Simulation summary

Calculations on AlAsGaSb (R3m) with GW (G0W0 from PBEsol) yield a calculated band gap Eg of 1.06 eV. With LDA, we obtain for Al₂CuNi₃ (P6̄m2) a calculated band gap Eg of 0.00 eV.